DFT results

According to TASK on r2SCAN+rVV10 geometries, 2H-WSe2 (P63/mmc) with Cl on 1.56% of the Se sites (5.0×10²⁰ cm⁻³) (bulk layered crystal, periodic array of neutral dopants, at the undoped r2SCAN+rVV10 lattice, no spin-orbit coupling) (remark: not checked against measurements; its carriers are neither clearly free nor bound) has an energy of the conduction-band valley on the K→H line at 0.25 of its length relative to the CB minimum, undoped host of 0.096 eV, a shift on doping of the conduction valley located 0.25 of the way from K to H relative to the conduction band minimum of 0.064 eV, an energy of the K valence-band valley below the valence-band maximum in the undoped host of 0.222 eV and a doped-minus-undoped depth of the valence valley at K below the valence band edge of -0.007 eV.
At the r2SCAN on r2SCAN+rVV10 geometries level, 2H-WSe2 (P63/mmc) with C on 2.08% of the Se sites (6.7×10²⁰ cm⁻³) (bulk layered crystal, periodic array of neutral dopants, at the undoped r2SCAN+rVV10 lattice, no spin-orbit coupling) (remark: not checked against measurements) shows an energy of the conduction-band valley on the K→H line at 0.25 of its length relative to the CB minimum, undoped host of 0.255 eV, a shift on doping of the conduction valley located 0.25 of the way from K to H relative to the conduction band minimum of -0.101 eV and an energy of the K valence-band valley below the valence-band maximum in the undoped host of 0.224 eV.